DFT results

formula & symmetry & method & result \\
\hline
rhombohedral Al$_{2}$Ag$_{4}$MgY & R-3m, rhombohedral & r2SCAN & bulk elastic modulus 83 GPa \\
monoclinic Ga$_{5}$Au & C2/m, monoclinic & r2SCAN & bandwidth of hyperbolic dispersion 0.00 eV; average interband dielectric loss factor ε″ over the 800–2500 nm band 89 \\
CuIn2GeO6 & P1 & r2SCAN+U & average partial charge on copper by Bader partitioning 1.24 e; average partial charge on indium by Bader partitioning 1.98 e; average partial charge on germanium by Bader partitioning 2.50 e; average partial charge on oxygen by Bader partitioning -1.28 e \\
orthorhombic Gd$_{2}$OSe$_{2}$ & Pnma, orthorhombic & r2SCAN & Pugh's ductility index (B/G) 2.25; speed of longitudinal sound waves 3.97 km s⁻¹; speed of sound (transverse waves) 2.10 km s⁻¹; v$_{m}$ 2.34 km s⁻¹; characteristic Debye temperature Θ 247 K; κ$_{ph}$,min 0.57 W/(m·K) \\